Calculated properties

triclinic ordered Sn0.0625Ge0.1875Si0.75 (P1), neutral copper interstitial, 32-atom cell, μi = μi(pure element) / DFT-PBEsol / ΔEf 1.25 eV
SnGeSe2 (Pmc21), neutral Ge vacancy, 32-atom cell, from the pure elements / optB88-vdW / ΔEf 1.80 eV